Computed values

Al3Li (#221), random substitution of lithium by aluminum, 5.8 defects per 100 lattice sites, i.e. 23% of the Li sublattice by PBEsol → minimum interatomic distance r_min for Li-Li pairs 3.96 angstrom, minimum Li–Al nearest-neighbor distance 2.81 angstrom, minimum interatomic distance r_min for Al-Al pairs 2.81 angstrom